| Crystal | System | Functional | Remark | Interaction energy ΔE_int at 0.07 Å [eV] | Interaction energy ΔE_int at 0.1 Å [eV] | Interaction energy ΔE_int at 0.125 Å [eV] | Interaction energy ΔE_int at 0.15 Å [eV] | Interaction energy ΔE_int at 0.2 Å [eV] | Interaction energy ΔE_int at 0.25 Å [eV] |
|---|---|---|---|---|---|---|---|---|---|
| neutral F atom interacting with a second neutral F atom in vacuum | lowest electronic state found, relative to the separate atoms | scalar-relativistic ωB97M-V | not checked against measurements | 10527.9 | 6253.5 | 4379.7 | 3217.3 | 1934.1 | 1267.1 |